Q: What does HSE06 give for Mn2CoGe (F-43m) (+4.5% shear strain between [110] and [001]) (remark: doubtful: the run may have ended in a false, metastable or unconverged electronic or spin state)?
A: The lowest ω_opt(Γ) (< 0 if imaginary) is 125.9 cm⁻¹.

Q: What does HSE06 give for YRu2SiP (I4mm)?
A: The lowest ω_opt(Γ) (< 0 if imaginary) is 147.1 cm⁻¹.

Task: estimate the PBEsol result for MgCoGa (I4mm) (lattice fixed to that of MgRuGa).
Answer: lowest ω_opt(Γ) (< 0 if imaginary) 156.6 cm⁻¹

Task: estimate the PBEsol result for Ta2NbW3 (Cmmm).
Answer: lowest ω_opt(Γ) (< 0 if imaginary) 55.91 cm⁻¹, e-ph coupling constant 0.397 and electronic mean free path ℓ at 300 K 11.90 nm